DFT results

Within r2SCAN+rVV10//rev-vdW-DF2, HI decomposition (HI* → H* + I*) over F-modified Ru(0001) with 11.8 F adatoms per nm² (slab area 1.02 × 10⁻¹⁴ cm² per cell) (remark: the same calculation in rev-vdW-DF2 missed its lab check on clean surfaces' barriers; any barrier to entering the layer is left out) is found to have a transition-state energy referenced to the vapour-phase reactant of -0.13 eV.

CoH(PF3)4* dissociation to Co(PF3)4* and H* on the Co/Si-terminated CoSi(100) surface at a preadsorbed N(CH3)2 coverage of 2.6 nm⁻² (slab area 1.56 × 10⁻¹⁴ cm² per cell) was studied in RPBE//rev-vdW-DF2, where its transition-state energy referenced to the vapour-phase reactant equals 1.72 eV.

Within RPBE//rev-vdW-DF2, the reaction SiHCl3* → SiHCl2* + Cl* on Ni-terminated δ-Ni2Si(100) (axes b < a < c) precovered with 5.7 Cl per nm² (slab area 1.05 × 10⁻¹⁴ cm² per cell) (remark: the barrier may be too high, as the path starts above the reactants' lowest state) is found to have a transition-state energy referenced to the vapour-phase reactant of 1.43 eV and a difference in gas-referenced transition-state energy between the covered and clean surfaces (covered − clean) of 1.75 eV.

Within RPBE//rev-vdW-DF2, the reaction MoO2Cl2* → MoO2Cl* + Cl* on Si-terminated tetragonal MoSi2(112) precovered with 6.5 CH3 per nm² (slab area 1.24 × 10⁻¹⁴ cm² per cell) (remark: the layer has a lower arrangement that the search missed; the surface itself rearranges; the layer rearranges into a higher form than its reference, and a lower one may exist; may include a further rebuilding of the surface) is found to have a transition-state energy referenced to the vapour-phase reactant of 0.13 eV and a difference in gas-referenced transition-state energy between the covered and clean surfaces (covered − clean) of 1.33 eV.

the reaction RhCp(CO)2* → Rh(CO)2* + (Cp)* on Rh(211) precovered with 11.2 H per nm² (slab area 1.78 × 10⁻¹⁴ cm² per cell) was studied in rev-vdW-DF2 (remark: this method missed its lab check on clean surfaces' barriers; only an estimate, as no saddle converged), where its transition-state energy referenced to the vapour-phase reactant equals -3.02 eV.

Within rev-vdW-DF2, the reaction Ir(MeCp)(chd)* → Ir(MeCp)* + chd* on Ir(211) precovered with 5.5 H per nm² (1.82 nm² cell, chd: 1,3-cyclohexadiene) (remark: this method missed its lab check on clean surfaces' barriers) is found to have a transition-state energy referenced to the vapour-phase reactant of -3.21 eV.

Within rev-vdW-DF2, HCHO(ads) → HCO(ads) + H(ads) on Mo(110) at a F precoverage of 10.7 nm⁻² (slab area 1.12 × 10⁻¹⁴ cm² per cell) (remark: this method missed its lab check on clean surfaces' barriers; the layer has a lower arrangement that the search missed; the layer rearranges into a higher form than its reference, and a lower one may exist; any barrier to entering the layer is left out) is found to have a transition-state energy referenced to the vapour-phase reactant of -1.62 eV.

Within optB88-vdW//rev-vdW-DF2, the dissociation of adsorbed Al(C2H5)3 into adsorbed Al(C2H5)2 and C2H5 on the Al/Ir-terminated IrAl(110) surface bearing 9.8 F atoms per nm² (slab area 1.02 × 10⁻¹⁴ cm² per cell) (remark: the same calculation in rev-vdW-DF2 missed its lab check on clean surfaces' barriers; the layer has a lower arrangement that the search missed; the saddle has no imaginary mode on a rigid slab; the surface itself rearranges; the search may have missed a lower arrangement of the layer; may include a further rebuilding of the surface; any barrier to entering the layer is left out) is found to have a transition-state energy referenced to the vapour-phase reactant of -2.23 eV.

Within optB88-vdW//rev-vdW-DF2, Co(CH2CHCH2)(CO)3(ads) → Co(CH2CHCH)(CO)3(ads) + H(ads) on Si-terminated CoSi2(111) at an H precoverage of 8.1 nm⁻² (slab area 1.49 × 10⁻¹⁴ cm² per cell) (remark: the same calculation in rev-vdW-DF2 missed its lab check on clean surfaces' barriers; the layer has a lower arrangement that the search missed; the barrier may be far too high, as the path may not begin at the reactant's lowest pose; any barrier to entering the layer is left out) is found to have a transition-state energy referenced to the vapour-phase reactant of -0.39 eV.

the reaction Cu(P(CH3)3)(Cp)* → Cu(Cp)* + P(CH3)3* on Al-terminated θ-CuAl2(001) precovered with 2.7 CH3CH(CH2)CH3 per nm² (slab area 1.83 × 10⁻¹⁴ cm² per cell) was studied in RPBE//rev-vdW-DF2 (remark: the surface itself rearranges; the layer rearranges into a higher form than its reference, and a lower one may exist; the search may have missed a lower arrangement of the layer), where its transition-state energy referenced to the vapour-phase reactant equals 1.45 eV and its difference in gas-referenced transition-state energy between the covered and clean surfaces (covered − clean) equals 1.51 eV.

Within r2SCAN+rVV10//rev-vdW-DF2, the splitting of adsorbed TiCl4 into adsorbed TiCl3 and one chlorine adatom on Al-terminated Al3Ti(110) with aluminum predeposited at an areal density of 17.1 atoms/nm² (slab area 1.4 × 10⁻¹⁴ cm² per cell) (remark: the same calculation in rev-vdW-DF2 missed its lab check on clean surfaces' barriers; DFT didn't follow the whole path) is found to have a transition-state energy referenced to the vapour-phase reactant of -0.49 eV and a difference in gas-referenced transition-state energy between the covered and clean surfaces (covered − clean) of 1.46 eV.

the reaction Ti(N(CH3)2)3(Cp)* → Ti(cyclo[CCHCHCHCH])(N(CH3)2)3* + H* on Si-terminated C54-TiSi2(111) precovered with 7.7 CH3 per nm² (slab area 1.82 × 10⁻¹⁴ cm² per cell) was studied in RPBE//rev-vdW-DF2 (remark: the barrier may be too high, as the path starts above the reactants' lowest state; the surface itself rearranges; the layer rearranges into a higher form than its reference, and a lower one may exist), where its transition-state energy referenced to the vapour-phase reactant equals 5.87 eV.

Within optB88-vdW//rev-vdW-DF2, the reaction Sc(N(CH3)2)3* → Sc(CH3NCH2)(N(CH3)2)2* + H* on Al/Sc-terminated Al3Sc(111) precovered with 15.3 Al per nm² (slab area 2.03 × 10⁻¹⁴ cm² per cell) (remark: the same calculation in rev-vdW-DF2 missed its lab check on clean surfaces' barriers; the barrier may be far too high, as the path may not begin at the reactant's lowest pose; the surface itself rearranges; only an estimate, as no saddle converged) is found to have a transition-state energy referenced to the vapour-phase reactant of -3.57 eV and a difference in gas-referenced transition-state energy between the covered and clean surfaces (covered − clean) of -1.45 eV.

Within r2SCAN+rVV10//rev-vdW-DF2, Rh(CH2CHCH2)(CO)2* → Rh(CH2CHCH)(CO)2* + H* on Si-terminated RhSi(011) (MnP type, b < a < c) with 7.6 I nm⁻² preadsorbed (slab area 1.58 × 10⁻¹⁴ cm² per cell) (remark: the same calculation in rev-vdW-DF2 missed its lab check on clean surfaces' barriers; the layer rearranges into a higher form than its reference, and a lower one may exist; only an estimate, as no saddle converged) is found to have a transition-state energy referenced to the vapour-phase reactant of 2.37 eV.

the reaction Al(EtCp)(CH3)2* → Al(CH3)2* + (EtCp)* on Al/Ru-terminated RuAl(110) was studied in optB88-vdW//rev-vdW-DF2 (remark: the same calculation in rev-vdW-DF2 missed its lab check; further bonds break past the saddle), where its transition-state energy referenced to the vapour-phase reactant equals -2.80 eV.

HI(ads) → H(ads) + I(ads) on NiSi2(111) (Si termination) with 6.9 I nm⁻² preadsorbed (slab area 1.15 × 10⁻¹⁴ cm² per cell) was studied in optB88-vdW//rev-vdW-DF2 (remark: the same calculation in rev-vdW-DF2 missed its lab check on clean surfaces' barriers; any barrier to entering the layer is left out), where its transition-state energy referenced to the vapour-phase reactant equals 0.11 eV.

the reaction Al(N(CH3)2)3* → Al(N(CH3)2)2* + N(CH3)2* on Al/Ni-terminated NiAl(110) precovered with 2.4 Me-amd per nm² (1.64 nm² cell, Me-amd: N,N'-dimethylacetamidinate) was studied in RPBE//rev-vdW-DF2 (remark: the saddle has no imaginary mode on a rigid slab; any barrier to entering the layer is left out), where its transition-state energy referenced to the vapour-phase reactant equals 3.64 eV.